Ca2Ge2O6(O2) [P-1] was studied in r2SCAN, where its formation enthalpy equals -2.05 eV atom⁻¹.
Sn₃S₅ [P2₁/m] was studied in r2SCAN+rVV10, where its formation enthalpy equals -0.49 eV atom⁻¹.
Al₂W₃N₆ [P6₃22] was studied in r2SCAN, where its formation enthalpy equals -0.96 eV atom⁻¹.
HfCrSn₂ [Immm] was studied in r2SCAN, where its formation enthalpy equals -0.12 eV atom⁻¹.